At the r2SCAN+rVV10 level, TlPuI4 in C2/m shows a nearest neighbours (Pu–I) of 3.05 Å and a nearest neighbours (Tl–I) of 3.46 Å.
According to r2SCAN, the Sr-Pd-Ga compound Sr4Pd3Ga in Pmm2 has a nearest neighbours (Pd–Ga) of 2.54 Å, a nearest neighbours (Pd–Pd) of 2.80 Å and a nearest neighbours (Sr–Pd) of 3.18 Å.
According to r2SCAN, Mn(BH4)2 in I41/acd has a nearest neighbours (B–H) of 1.22 Å and a nearest neighbours (Mn–H) of 2.05 Å.
According to r2SCAN, Y4Ta2Si3C3 in C2/c has a nearest neighbours (Ta–C) of 2.14 Å, a nearest neighbours (Si–Si) of 2.46 Å and a nearest neighbours (Y–C) of 2.48 Å.
At the r2SCAN+rVV10 level, C18H24CuN2O16S2 in P-1 shows a nearest neighbours (H–O) of 0.97 Å, a nearest neighbours (N–H) of 1.02 Å, a nearest neighbours (H–C) of 1.08 Å, a nearest neighbours (C–O) of 1.23 Å, a nearest neighbours (C–C) of 1.39 Å and a nearest neighbours (O–S) of 1.44 Å.
According to r2SCAN+rVV10, NaLiCaI4 (sodium lithium calcium iodide) in Imma has a nearest neighbours (Li–I) of 2.73 Å, a nearest neighbours (Ca–I) of 3.10 Å and a nearest neighbours (Na–I) of 3.14 Å.
According to r2SCAN+rVV10, C2H6CsF2Ga in C2/c has a nearest neighbours (C–H) of 1.09 Å, a nearest neighbours (Ga–F) of 1.86 Å and a nearest neighbours (Cs–F) of 2.87 Å.
At the r2SCAN+rVV10 level, Rb4Ce3BiTe8 (rubidium cerium bismuth telluride) in R-3m shows a nearest neighbours (Bi–Te) of 3.18 Å, a nearest neighbours (Ce–Te) of 3.21 Å and a nearest neighbours (Rb–Te) of 3.64 Å.
According to r2SCAN+rVV10, PaPuCl5 (protactinium plutonium chloride) in P21/m has a nearest neighbours (Pa–Cl) of 2.77 Å and a nearest neighbours (Pu–Cl) of 2.84 Å.
At the r2SCAN+rVV10 level, NaTlSrI4 (sodium thallium strontium iodide) in Imma shows a nearest neighbours (Na–I) of 3.14 Å, a nearest neighbours (Sr–I) of 3.21 Å and a nearest neighbours (Tl–I) of 3.39 Å.
According to r2SCAN+rVV10, Mg2CdBr6·12H2O in R-3 has a nearest neighbours (O–H) of 0.97 Å, a nearest neighbours (Mg–O) of 2.05 Å, a nearest neighbours (H–Br) of 2.27 Å and a nearest neighbours (Cd–Br) of 2.79 Å.
At the r2SCAN level, KBeP3O9 in P212121 shows a nearest neighbours (P–O) of 1.47 Å, a nearest neighbours (Be–O) of 1.60 Å and a nearest neighbours (K–O) of 2.72 Å.